First-principles data

Calculations on Hg2Se7Zn5 [I-4m2, tetragonal] with vdW-DF-cx yield a reciprocal of the direction-averaged inverse hole effective mass of 0.148 m0. With rev-vdW-DF2, we obtain for SnBr2 (tin(II) bromide) [Pnma, orthorhombic] (+1.5% uniaxial strain along [001]) (remark: doubtful) a reciprocal of the direction-averaged inverse hole effective mass of 1.791 m0. Calculations on LaO6Sr2Ta [C2/m, monoclinic] (-2% biaxial strain in the (001) plane) with DFT-r2SCAN yield a reciprocal of the direction-averaged inverse hole effective mass of 2.753 m0, an E_strain of 7.062 meV/atom and an avg. in-plane stress (+ = tension) of -3.617 GPa. With DFT-PBEsol, we obtain for ordered Ga0.6Al0.4As [I-4m2, tetragonal] (+3% uniaxial strain along [100], other dimensions held) a reciprocal of the direction-averaged inverse hole effective mass of 0.129 m0, an E_strain of 7.893 meV/atom and an axial stress under uniaxial loading (tensile positive) of 3.713 GPa. With rev-vdW-DF2, we obtain for Hf2O8SiTi [P2/m, monoclinic] (at 6 GPa) a reciprocal of the direction-averaged inverse hole effective mass of 1.841 m0. With AM05, we obtain for Ga2CS [P-4m2] a reciprocal of the direction-averaged inverse hole effective mass of 0.327 m0. With DFT-r2SCAN, we obtain for ClHMg [P6_3/mmc, hexagonal] (+2.25% biaxial strain in the (11-20) plane) a reciprocal of the direction-averaged inverse hole effective mass of 0.861 m0, an E_strain of 3.054 meV/atom and an avg. in-plane stress (+ = tension) of 1.166 GPa. With GLLB-SC, we obtain for ZrO2 [P42/nmc] (+2.25% shear strain between [001] and [110]) (remark: doubtful) a reciprocal of the direction-averaged inverse hole effective mass of 2.145 m0. Calculations on ordered In0.25Al0.75P0.75Sb0.25 [Pmm2, orthorhombic] (+2% uniaxial strain along [001], other dimensions held) with DFT-PBEsol (remark: doubtful) yield a reciprocal of the direction-averaged inverse hole effective mass of 0.241 m0. Calculations on InB3N4 [Cm] with DFT (LDA) (remark: doubtful: the gap is so narrow that the bands may be inverted) yield a reciprocal of the direction-averaged inverse hole effective mass of 0.327 m0. Calculations on GeS2 [P21/c] with DFT (LDA) yield a reciprocal of the direction-averaged inverse hole effective mass of 1.602 m0. With DFT-PBEsol, we obtain for CsH [Pm-3m] (+3% biaxial strain in the (111) plane, other dimensions held) a reciprocal of the direction-averaged inverse hole effective mass of 0.413 m0, an E_strain of 4.115 meV/atom and an avg. in-plane stress (+ = tension) of 0.860 GPa. Calculations on LiAgTlAlS4 [I-4] with DFT-r2SCAN yield a reciprocal of the direction-averaged inverse hole effective mass of 1.509 m0. With DFT-PBEsol, we obtain for BeO2 [Pa-3] (remark: doubtful) a reciprocal of the direction-averaged inverse hole effective mass of 1.047 m0. Calculations on CaGe2O8Pb3 [C2, monoclinic] with DFT-PBEsol (remark: doubtful) yield a reciprocal of the direction-averaged inverse hole effective mass of 1.238 m0. With SG4, we obtain for Ga3SSe2 [P3m1, trigonal] a reciprocal of the direction-averaged inverse hole effective mass of 0.302 m0. Calculations on Li9NO3 [Pm-3m, cubic] with HLE16 yield a reciprocal of the direction-averaged inverse hole effective mass of 2.263 m0 and a median of the energy distribution of optical transitions of 9.505 eV. Calculations on Bi2GeS7Sb2 [P-3m1, trigonal] with TASK yield a reciprocal of the direction-averaged inverse hole effective mass of 0.899 m0. Calculations on RbSbSeTe [R3m] (on the lattice of KSbSeTe) with DFT-PBEsol (remark: doubtful) yield a reciprocal of the direction-averaged inverse hole effective mass of 0.563 m0. With r2SCAN+rVV10, we obtain for CH8N4O4S [P-1, triclinic] (at 1 GPa) (remark: doubtful) a reciprocal of the direction-averaged inverse hole effective mass of 5.759 m0. Calculations on Cl10H6Pb4Si4 [P-1, triclinic] (at 4.5 GPa) with r2SCAN+D3(BJ) yield a reciprocal of the direction-averaged inverse hole effective mass of 0.544 m0. Calculations on Mg5Se3Te3Zn [P3m1, trigonal] (+1.5% biaxial strain in the (11-20) plane, other dimensions held) with DFT-PBEsol yield a reciprocal of the direction-averaged inverse hole effective mass of 0.375 m0, an E_strain of 3.690 meV/atom and an avg. in-plane stress (+ = tension) of 1.370 GPa. With HLE17, we obtain for Al7As6P2Sb [Pm, monoclinic] (remark: doubtful) a reciprocal of the direction-averaged inverse hole effective mass of 0.755 m0. With DFT-PBEsol, we obtain for Cu6MoS8Sn [F-43m, cubic] (+3.6% shear strain between [110] and [001]) a reciprocal of the direction-averaged inverse hole effective mass of 0.419 m0, an E_strain of 2.438 meV/atom and a shear stress τ of 1.130 GPa. With r2SCAN+D3(BJ), we obtain for O4S3TeTi4 [I4mm, tetragonal] a reciprocal of the direction-averaged inverse hole effective mass of 0.495 m0 and a median of the energy distribution of optical transitions of 2.972 eV. With r2SCAN+rVV10+SOC, we obtain for C5RuSe5 [C2/c] (at 4 GPa) a reciprocal of the direction-averaged inverse hole effective mass of 1.023 m0. Calculations on HfMo2Se8 [P-3m1] with rVV10 (remark: doubtful: the gap is so narrow that the bands may be inverted) yield a reciprocal of the direction-averaged inverse hole effective mass of 0.459 m0. Calculations on KS2Sc [C2, monoclinic] with mBEEF (remark: doubtful) yield a reciprocal of the direction-averaged inverse hole effective mass of 2.908 m0. Calculations on HgMg5STe5 [Pmm2, orthorhombic] (on the lattice of Cd5HgSTe5) with DFT-PBEsol yield a reciprocal of the direction-averaged inverse hole effective mass of 0.415 m0. Calculations on Ge3O8Pb [C2/m, monoclinic] (-1.6% uniaxial strain along [010]) with SCAN yield a reciprocal of the direction-averaged inverse hole effective mass of 1.457 m0. Calculations on F2Fr3H [P-3m1, trigonal] with r2SCAN+SOC (remark: doubtful) yield a reciprocal of the direction-averaged inverse hole effective mass of 8.181 m0. With DFT-r2SCAN, we obtain for RuP4 [C2221] a reciprocal of the direction-averaged inverse hole effective mass of 0.383 m0.